r²SCAN+rVV10 run on α-cristobalite SiO2(101) at a coverage of 4.9 NH2 nm⁻², band of the N-H stretch of weakly hydrogen-bonded NH2 bonded to Hf and Si (one mode per cell) at the reacting site after the step N-H* + HfCl4 → N-HfCl3* + HCl, 1.6 nm² cell (remark: not checked against measurements; one of several forms of this termination; the product may have lower forms) finished: infrared intensity (per cell, field normal to the surface) = 0.0 km/mol